rutile chromium(IV) oxide (space group P4₂/mnm), (100) slab, 6.6 Å thick; PBEsol; mean distance to the nearest neighbour: 1.820 Å; distance between the film's outermost nuclei: 6.152 Å; shortest distance between two atoms: 1.781 Å
trigonal AuCu₂ (space group P-3m1), (11-20) slab, 7.0 Å thick; PBE; mean distance to the nearest neighbour: 2.526 Å; distance between the film's outermost nuclei: 5.737 Å; shortest distance between two atoms: 2.438 Å
rock-salt lead sulphide, (001) slab, 17.7 Å thick; PBEsol; mean distance to the nearest neighbour: 2.786 Å; distance between the film's outermost nuclei: 14.62 Å; shortest distance between two atoms: 2.751 Å
orthorhombic HfZrSi₄ (space group Pmma), (100) slab, 5.5 Å thick; PBE; mean distance to the nearest neighbour: 2.542 Å; distance between the film's outermost nuclei: 3.878 Å; shortest distance between two atoms: 2.373 Å
tetragonal thallium gallium ditelluride (space group I4/mcm), (101) slab, 5.3 Å thick; PBEsol; mean distance to the nearest neighbour: 2.787 Å; distance between the film's outermost nuclei: 3.239 Å; shortest distance between two atoms: 2.637 Å
L12 Pt₃Ni (space group Pm-3m), (111) slab, 9.0 Å thick; PBE (remark: not the ground state); mean distance to the nearest neighbour: 2.703 Å; distance between the film's outermost nuclei: 6.700 Å; shortest distance between two atoms: 2.692 Å
Sn₄SO₃, freestanding sheet; PBEsol; mean distance to the nearest neighbour: 2.186 Å; height between the outermost atoms: 2.745 Å; lattice constant a: 6.840 Å; lattice constant b: 9.066 Å; mean distance from O to its 3 nearest neighbours: 2.144 Å; mean distance from S to its 3 nearest neighbours: 2.557 Å
orthorhombic AuCuSn₈ (space group C222), (100) slab, 12.9 Å thick; PBEsol; mean distance to the nearest neighbour: 2.700 Å; distance between the film's outermost nuclei: 11.96 Å; shortest distance between two atoms: 2.620 Å
trigonal SrAl₂Si₂ (space group P-3m1), (11-20) slab, 8.4 Å thick; PBEsol; mean distance to the nearest neighbour: 2.600 Å; distance between the film's outermost nuclei: 6.531 Å; shortest distance between two atoms: 2.438 Å
rhombohedral InGaSbAs (space group R3m), (11-20) slab, 6.5 Å thick; PBEsol; mean distance to the nearest neighbour: 2.541 Å; distance between the film's outermost nuclei: 4.856 Å; shortest distance between two atoms: 2.420 Å
tetragonal NdOI (space group P4/nmm), freestanding sheet, 1 monolayer; PBE+D3(BJ); mean distance to the nearest neighbour: 2.686 Å; height between the outermost atoms: 6.051 Å; lattice constant a: 4.035 Å
cubic TaWMo₂ (space group Fm-3m), (110) slab, 4.5 Å thick; PBE; mean distance to the nearest neighbour: 2.603 Å; distance between the film's outermost nuclei: 2.301 Å; shortest distance between two atoms: 2.577 Å